Calculated properties

[r2SCAN+rVV10] TlAuSe [Pmma]: incompressibility = 31 GPa
[r²SCAN] Mo₂Cr₃Si [P6₃/mmc] (remark: the magnetic order is undecided): magnetic moment per atom = 0.00 Bohr magnetons per atom